Simulation summary

amorphous In-Ga-Zn-O (In:Ga:Zn = 1:3:6), O atom (bonded to 2 Ga and 2 Zn; to 2 Ga and 1 Zn without the defect; 2.85 Å from the defect) at interstitial H (charge -1; as H on metal; nearest metals Zn at 1.6 Å, Zn at 1.9 Å, Zn at 2.7 Å, Ga at 2.9 Å and Zn at 3.3 Å)
functional: HSE06 on r²SCAN geometries
remark: such values missed their lab check; a learned potential made the glass; usually not the lowest form at this charge; includes a lasting rearrangement of the glass; the sign means little, as η is near 1
oxygen-17 quadrupolar coupling C_Q: 2.96 MHz